Computed values

At the r2SCAN+rVV10, at 300 K with vibrations level, Rh2NbGa [I4/mmm] shows an equilibrium volume at 300 K (r2SCAN + phonons) of 14.71 Å3/atom.
At the RPBE against the same mixture relaxed again level, La2Pd2Ge [C2/c] (compare: mixture) shows a RPBE energy relative to the mixture of competing phases of 53 meV atom⁻¹.
At the r2SCAN meta-GGA level, BaWN3 [P21/c] shows a bulk elastic modulus of 66 GPa.
According to r2SCAN+U, In7SnV8O28 [C2] (remark: the magnetic order is undecided) has a largest atomic magnetic moment of 1.25 Bohr magnetons, a magnetization of 0.02 T, an absolute value of the spin polarization at E_F of 100 % and an energy of the lowest non-ferromagnetic order relative to the ferromagnetic state of -2 meV per magnetic atom.
At the r2SCAN meta-GGA level, a neutral palladium vacancy defect in Pd2Si (dipalladium silicide) [P-62m] shows a total magnetic moment difference (cell with one vacancy minus perfect cell) of 0.00 Bohr magnetons.
According to HSE06 hybrid DFT, BiInS2 [P21/m] has a computed lowest direct bandgap of 0.25 eV.
According to r2SCAN+U, TmMn2O6 [P-31m] (remark: 4f moments left out) has a net magnetization of 0.56 μB per atom.
According to r2SCAN+rVV10, Ti3Te4 [C2/m] has a net magnetization of 0.05 μB per atom.
According to r2SCAN meta-GGA, the (001) face of Sc4ZrN4 [I4/m] has a workfunction of 2.57 eV.
At the r2SCAN meta-GGA level, Zr3MnFe8 [R3m] shows a net magnetization of 1.57 μB per atom.
At the r2SCAN meta-GGA level, Mn13Fe3 [Amm2] (remark: 52% if the elements aren't told apart) shows a fraction of the Wulff shape covered by the predominant {hkl} family of 39 %.
According to r2SCAN+rVV10, Hg8Cd3AuTe8S4 [Cm] has a formation energy from the elements of -0.23 eV/atom.